Computed values

LaMgCuSi2 [I-4m2, #119]
functional: DFT-r2SCAN
electrons per atom (filled shells, Si 3p): 3.4
band centre from the Fermi level (filled shells, Si 3p): -3.15 eV

Ba2Al3Si2 [C2/m, #12]
functional: DFT-r2SCAN
volume: 27 Å³/atom

Fe6Co2N [I4/mmm, #139]
functional: DFT-r2SCAN
absorption of a small sphere in water (400 to 700 nm): 13 μm²/μm³
absorption of a small sphere in water (700 to 1350 nm): 4.6 μm²/μm³

Li4AgCu3F12 [Im-3, #204]
functional: DFT-r2SCAN
magnetisation: 0.12 T
spin polarisation at Fermi level: 100 %

La8Ga2Sn [C2/m]
functional: DFT-r2SCAN
plasma frequency: 2.08 eV
rms Fermi velocity: 2.50 ×10⁵ m/s
resistivity times mean free path: 30.4 ×10⁻¹⁶ Ω m²
lowest plasma frequency: 1.81 eV
highest plasma frequency: 2.37 eV
resistivity times mean free path along best axis: 23.5 ×10⁻¹⁶ Ω m²

ThPt2Si2 [P4/nmm, #129]
functional: DFT-r2SCAN
interband ε2 (0.5 eV): 39
interband ε2 (0.75 eV): 27
interband ε2 (1 eV): 20
interband ε2 (1.25 eV): 15
interband ε2 (1.5 eV): 15
interband ε2 (2 eV): 18

Ce2RhIn8 [P4/mmm, #123]
functional: DFT-r2SCAN
states at the Fermi level: 0.51 per eV per atom

Ag2MgHgCl6 [R3, #146]
functional: DFT-r2SCAN
energy of formation: -1.1 eV/atom

CrB-type ThPt
functional: DFT-r2SCAN
remark: metallic, and in good metals electrons carry most of the heat
electronic thermal conductivity by Wiedemann Franz at 300 K: 50 W/(m K)
bulk over shear modulus: 4.78
longitudinal sound speed: 3.40 km/s
transverse sound speed: 1.37 km/s
mean sound speed: 1.56 km/s
Debye temperature: 159 K
minimum lattice thermal conductivity: 0.40 W/(m K)

Ba2EuTaO6 [R-3]
functional: DFT-r2SCAN
site moments (Eu): 5.92 μB

K2PdICl3 [Amm2]
functional: r²SCAN+rVV10
electron density of states mass: 1.1 m_e
effective density of conduction states at 300 K: 3e+19 per cm³
distance to the next conduction band: 4.11 eV
hole mass: 1.5 m_e
hole density of states mass: 6.3 m_e
effective density of valence states at 300 K: 4e+20 per cm³

Tl2P2S6 [Immm, #71]
functional: r²SCAN shifted to the HSE06 gap
refractive index at 589 nm (along a): 2.56
refractive index at 589 nm (along b): 2.35
refractive index at 589 nm (along c): 2.57

Hf2ZrRh3 [P4/mmm]
functional: DFT-r2SCAN
mean Bader basin volume (Hf): 12.8 Å³
mean Bader basin volume (Zr): 15.0 Å³
mean Bader basin volume (Rh): 21.3 Å³

CrRh2Ir [Ama2]
functional: DFT-r2SCAN
sizes of spin moments (with spin-orbit coupling, Cr): 2.41 μB

Li8HgGa2 [R-3m]
functional: DFT-r2SCAN
colour CIELAB (L*): 92
colour CIELAB (a*): -12
colour CIELAB (b*): 35
colour CIELAB (C*): 37

SrCa2Zn2Ga2 [R-3m]
functional: DFT-r2SCAN
remark: metallic, and in good metals electrons carry most of the heat
electronic thermal conductivity by Wiedemann Franz at 300 K: 17 W/(m K)
bulk over shear modulus: 1.32
longitudinal sound speed: 4.11 km/s
transverse sound speed: 2.52 km/s
mean sound speed: 2.79 km/s
Debye temperature: 282 K
minimum lattice thermal conductivity: 0.59 W/(m K)